Computed values

C8H8O2 (P21/c), N on O's site, site 4e at 0.24 0.72 0.47 / r²SCAN+rVV10 with HSE06 band edges / charge-state transition level (0/-) referenced to the VBM: 2.06 eV / charge-state transition level (0/-) under the CBM: 1.63 eV